Calculated properties

formula & symmetry & case & theory & result \\
\hline
orthorhombic TiNbO4 & Cmmm & V_O (q = 0) defect (next to 2 Nb and 1 Ti), calculated in a cell of 24 atoms & LAK & D(E) averaged from about 0.4 eV below to about 0.4 eV above EF 0.310 states/eV per atom \\
TiV3O8 & P2/m & P substituting for O (site 3 of 4), 12.5% P & PBE & D(E) averaged from about 0.4 eV below to about 0.4 eV above EF 0.414 states/eV per atom; spin polarization near the Fermi level 76.63 %; total magnetic moment per cell 4.021 Bohr magnetons; largest atomic spin magnetic moment 1.232 Bohr magnetons \\